First-principles data

Ti(SeO3)2 [#146] by r²SCAN+rVV10 => m*_DOS (electrons) 12 m_0, conduction band effective density of states Nc at 300 K 1e+21 cm^-3, splitting between the lowest and second-lowest conduction bands 0.10 eV, mh 1.4 m_0, hole density-of-states effective mass 1.4 m_0, effective density of states at the valence band edge at 300 K 4e+19 cm^-3
CsNaAl2Br8 [#148] by r²SCAN+rVV10 => m*_DOS (electrons) 0.37 m_0, conduction band effective density of states Nc at 300 K 5.6e+18 cm^-3, splitting between the lowest and second-lowest conduction bands 1.00 eV, mh 8.5 m_0, hole density-of-states effective mass 17 m_0, effective density of states at the valence band edge at 300 K 1.8e+21 cm^-3
NaNiPdO4 [#74] by r²SCAN+U => m*_DOS (electrons) 5.3 m_0, conduction band effective density of states Nc at 300 K 3.1e+20 cm^-3, gap to the next-higher conduction band in the same spin channel 0.00 eV, energy of the opposite-spin conduction band minimum above the CBM 0.97 eV, mh 2.8 m_0, hole density-of-states effective mass 3.6 m_0
AlPSe2S2 [#1] by r²SCAN+rVV10 => m*_DOS (electrons) 0.73 m_0, conduction band effective density of states Nc at 300 K 1.6e+19 cm^-3, splitting between the lowest and second-lowest conduction bands 1.35 eV, mh 1.1 m_0, hole density-of-states effective mass 1.5 m_0, effective density of states at the valence band edge at 300 K 4.6e+19 cm^-3
In2GaPuI6 [R3] by r²SCAN+rVV10 => m*_DOS (electrons) 7.8 m_0, conduction band effective density of states Nc at 300 K 5.5e+20 cm^-3, gap to the next-higher conduction band in the same spin channel 0.00 eV, mh 1.1 m_0, hole density-of-states effective mass 1.0 m_0, effective density of states at the valence band edge at 300 K 2.6e+19 cm^-3
Ag3VO4 [Pmn21] by r2SCAN => m*_DOS (electrons) 1.1 m_0, conduction band effective density of states Nc at 300 K 2.9e+19 cm^-3, splitting between the lowest and second-lowest conduction bands 1.46 eV, mh 1.9 m_0, hole density-of-states effective mass 3.4 m_0, effective density of states at the valence band edge at 300 K 1.6e+20 cm^-3
Ba(SCN)2 [#15] by r2SCAN => m*_DOS (electrons) 4.6 m_0, conduction band effective density of states Nc at 300 K 2.5e+20 cm^-3, splitting between the lowest and second-lowest conduction bands 0.00 eV, mh 6.6 m_0, hole density-of-states effective mass 9.5 m_0, effective density of states at the valence band edge at 300 K 7.4e+20 cm^-3
LaCu2O4 [#88] by r2SCAN => m*_DOS (electrons) 2.0 m_0, conduction band effective density of states Nc at 300 K 7.1e+19 cm^-3, gap to the next-higher conduction band in the same spin channel 0.20 eV, mh 14 m_0, hole density-of-states effective mass 15 m_0, effective density of states at the valence band edge at 300 K 1.4e+21 cm^-3
SrGeO3 [P21/c] by r2SCAN => m*_DOS (electrons) 0.42 m_0, conduction band effective density of states Nc at 300 K 6.9e+18 cm^-3, splitting between the lowest and second-lowest conduction bands 1.71 eV, mh 11 m_0, hole density-of-states effective mass 19 m_0, effective density of states at the valence band edge at 300 K 2e+21 cm^-3
YPdF5 [#2] by r2SCAN => m*_DOS (electrons) 4.8 m_0, conduction band effective density of states Nc at 300 K 2.6e+20 cm^-3, splitting between the lowest and second-lowest conduction bands 2.95 eV, mh 14 m_0, hole density-of-states effective mass 13 m_0, effective density of states at the valence band edge at 300 K 1.2e+21 cm^-3
BaSrGdNbO6 [#2] by r2SCAN => m*_DOS (electrons) 0.81 m_0, conduction band effective density of states Nc at 300 K 1.8e+19 cm^-3, gap to the next-higher conduction band in the same spin channel 0.05 eV, energy of the opposite-spin conduction band minimum above the CBM 0.16 eV, mh 2.6 m_0, hole density-of-states effective mass 2.5 m_0
Ge(SeO3)2 [#205] by r2SCAN => m*_DOS (electrons) 0.44 m_0, conduction band effective density of states Nc at 300 K 7.2e+18 cm^-3, splitting between the lowest and second-lowest conduction bands 1.14 eV, mh 11 m_0, hole density-of-states effective mass 25 m_0, effective density of states at the valence band edge at 300 K 3.2e+21 cm^-3
ReAlGe [#107] by r2SCAN => m*_DOS (electrons) 0.99 m_0, conduction band effective density of states Nc at 300 K 2.5e+19 cm^-3, splitting between the lowest and second-lowest conduction bands 1.38 eV, mh 0.36 m_0, hole density-of-states effective mass 1.1 m_0, effective density of states at the valence band edge at 300 K 2.8e+19 cm^-3
skutterudite IrAs3 by r2SCAN => m*_DOS (electrons) 1.7 m_0, conduction band effective density of states Nc at 300 K 5.7e+19 cm^-3, splitting between the lowest and second-lowest conduction bands 0.00 eV, mh 0.069 m_0, hole density-of-states effective mass 0.059 m_0, effective density of states at the valence band edge at 300 K 3.6e+17 cm^-3
Sr6SnO8 [#225] by r2SCAN => m*_DOS (electrons) 0.40 m_0, conduction band effective density of states Nc at 300 K 6.4e+18 cm^-3, splitting between the lowest and second-lowest conduction bands 1.63 eV, mh 1.6 m_0, hole density-of-states effective mass 7.6 m_0, effective density of states at the valence band edge at 300 K 5.3e+20 cm^-3
SrPuO4 [#12] by r2SCAN => m*_DOS (electrons) 3.8 m_0, conduction band effective density of states Nc at 300 K 1.9e+20 cm^-3, gap to the next-higher conduction band in the same spin channel 0.18 eV, energy of the opposite-spin conduction band minimum above the CBM 0.83 eV, mh 1.8 m_0, hole density-of-states effective mass 1.2 m_0
C15H17F2NO2 [#4] by r²SCAN+rVV10 => m*_DOS (electrons) 7.9 m_0, conduction band effective density of states Nc at 300 K 5.5e+20 cm^-3, splitting between the lowest and second-lowest conduction bands 0.04 eV, mh 9.2 m_0, hole density-of-states effective mass 8.1 m_0, effective density of states at the valence band edge at 300 K 5.7e+20 cm^-3
K2AgYbCl6 [#166] by r²SCAN+rVV10 => m*_DOS (electrons) 5.2 m_0, conduction band effective density of states Nc at 300 K 3e+20 cm^-3, gap to the next-higher conduction band in the same spin channel 3.98 eV, mh 1.1 m_0, hole density-of-states effective mass 5.7 m_0, effective density of states at the valence band edge at 300 K 3.4e+20 cm^-3
NaH2As3O9 [#2] by r2SCAN => m*_DOS (electrons) 0.54 m_0, conduction band effective density of states Nc at 300 K 1e+19 cm^-3, splitting between the lowest and second-lowest conduction bands 1.53 eV, hole density-of-states effective mass 28 m_0, effective density of states at the valence band edge at 300 K 3.7e+21 cm^-3, energy separation ΔE to the next valence band 0.00 eV
SrCa2WN4 [#31] by r2SCAN => m*_DOS (electrons) 1.4 m_0, conduction band effective density of states Nc at 300 K 4.2e+19 cm^-3, splitting between the lowest and second-lowest conduction bands 0.06 eV, mh 2.9 m_0, hole density-of-states effective mass 3.3 m_0, effective density of states at the valence band edge at 300 K 1.5e+20 cm^-3
BaTi3Nb4O17 [#63] by r2SCAN => m*_DOS (electrons) 4.5 m_0, conduction band effective density of states Nc at 300 K 2.4e+20 cm^-3, splitting between the lowest and second-lowest conduction bands 0.00 eV, mh 3.6 m_0, hole density-of-states effective mass 4.5 m_0, effective density of states at the valence band edge at 300 K 2.4e+20 cm^-3
CaLaAl3O7 [#4] by r2SCAN => m*_DOS (electrons) 0.55 m_0, conduction band effective density of states Nc at 300 K 1e+19 cm^-3, splitting between the lowest and second-lowest conduction bands 0.59 eV, mh 6.6 m_0, hole density-of-states effective mass 8.1 m_0, effective density of states at the valence band edge at 300 K 5.8e+20 cm^-3
C8H15NO6 [#1] by r²SCAN+rVV10 => m*_DOS (electrons) 11 m_0, conduction band effective density of states Nc at 300 K 9e+20 cm^-3, splitting between the lowest and second-lowest conduction bands 0.07 eV, mh 4.7 m_0, hole density-of-states effective mass 7.0 m_0, effective density of states at the valence band edge at 300 K 4.7e+20 cm^-3
PbMgMn2Cl8 [#10] by r²SCAN+U+rVV10 => m*_DOS (electrons) 3.8 m_0, conduction band effective density of states Nc at 300 K 1.9e+20 cm^-3, gap to the next-higher conduction band in the same spin channel 0.09 eV, mh 1.1 m_0, hole density-of-states effective mass 2.5 m_0, effective density of states at the valence band edge at 300 K 1e+20 cm^-3